garnet-type Mn3Al2Ge3O12 was studied in derived from the RPA on the spins' coupling (on r2SCAN+U's orbitals) (remark: too small to rank the orders), where its RPA energy of the ferromagnetic state relative to the most stable antiparallel order equals 2.7 meV per magnetic atom.